Computed values

monoclinic Si4Sn3Ge (Pm); DFT (PBEsol); mean Sn–neighbor distance (4 nearest neighbors) 2.601 angstrom; mean Ge–neighbor distance (4 nearest neighbors) 2.492 angstrom